First-principles data

* NaAs (No. 14): r2SCAN shifted to the HSE06 gap long-wavelength index of refraction 2.95, high-frequency dielectric constant ε∞ 8.72, real part of the complex refractive index at 589 nm 3.56, long-wavelength birefringence 0.384, optical anisotropy Δn (589 nm) 0.475, energy at which direct absorption first reaches 1 per micrometre 1.26 eV
* SrAg2PbBr6 (R-3): r2SCAN shifted to the HSE06 gap + spin-orbit coupling long-wavelength index of refraction 2.04, high-frequency dielectric constant ε∞ 4.17, real part of the complex refractive index at 589 nm 2.14, long-wavelength birefringence 0.042, optical anisotropy Δn (589 nm) 0.050, Abbe number 14
* Rb2K2CdAs2 (No. 166): r2SCAN+rVV10 shifted to the HSE06 gap long-wavelength index of refraction 2.33, high-frequency dielectric constant ε∞ 5.43, real part of the complex refractive index at 589 nm 2.92, long-wavelength birefringence 0.556, optical anisotropy Δn (589 nm) 1.094, energy at which direct absorption first reaches 1 per micrometre 1.89 eV
* CaLaMnFeO6 (Pc): r2SCAN+U shifted to the HSE06 gap long-wavelength index of refraction 2.41, high-frequency dielectric constant ε∞ 5.81, real part of the complex refractive index at 589 nm 2.59, long-wavelength birefringence 0.014, optical anisotropy Δn (589 nm) 0.017, Abbe number 8.8
* Cs3Li2PuCl9 (No. 164): r2SCAN+rVV10 shifted to the HSE06 gap long-wavelength index of refraction 1.76, high-frequency dielectric constant ε∞ 3.09, real part of the complex refractive index at 589 nm 1.82, long-wavelength birefringence 0.028, optical anisotropy Δn (589 nm) 0.047, energy at which direct absorption first reaches 1 per micrometre 2.52 eV
* SrHgO2 (R-3m): r2SCAN shifted to the HSE06 gap long-wavelength index of refraction 1.91, high-frequency dielectric constant ε∞ 3.66, real part of the complex refractive index at 589 nm 1.97, long-wavelength birefringence 0.319, optical anisotropy Δn (589 nm) 0.359, Abbe number 24
* NaBaAsO4 (No. 156): r2SCAN shifted to the HSE06 gap long-wavelength index of refraction 1.71, high-frequency dielectric constant ε∞ 2.93, real part of the complex refractive index at 589 nm 1.73, long-wavelength birefringence 0.036, optical anisotropy Δn (589 nm) 0.037, Abbe number 53
* SrAg2F8 (I-4): r2SCAN shifted to the HSE06 gap long-wavelength index of refraction 1.75, high-frequency dielectric constant ε∞ 3.06, real part of the complex refractive index at 589 nm 1.80, long-wavelength birefringence 0.254, optical anisotropy Δn (589 nm) 0.290, Abbe number 18
* FeIn(BO3)2 (No. 148): r2SCAN+U shifted to the HSE06 gap long-wavelength index of refraction 1.90, high-frequency dielectric constant ε∞ 3.63, real part of the complex refractive index at 589 nm 1.95, long-wavelength birefringence 0.088, optical anisotropy Δn (589 nm) 0.096, Abbe number 25
* half-Heusler GdPdBi: r2SCAN+rVV10 shifted to the HSE06 gap long-wavelength index of refraction 4.43, high-frequency dielectric constant ε∞ 19.6, real part of the complex refractive index at 589 nm 4.53, energy at which direct absorption first reaches 1 per micrometre 0.57 eV, theoretical offset of the absorption onset above the band gap 0.23 eV, energy at which direct absorption first reaches 10 per micrometre 1.17 eV
* Cd2TeSe (No. 115): r2SCAN+rVV10 shifted to the HSE06 gap long-wavelength index of refraction 2.60, high-frequency dielectric constant ε∞ 6.78, real part of the complex refractive index at 589 nm 2.81, long-wavelength birefringence 0.007, optical anisotropy Δn (589 nm) 0.043, energy at which direct absorption first reaches 1 per micrometre 1.40 eV
* Pb3Se2I2 (No. 12): r2SCAN+rVV10 shifted to the HSE06 gap long-wavelength index of refraction 3.05, high-frequency dielectric constant ε∞ 9.28, real part of the complex refractive index at 589 nm 3.66, long-wavelength birefringence 0.246, optical anisotropy Δn (589 nm) 0.595, energy at which direct absorption first reaches 1 per micrometre 1.86 eV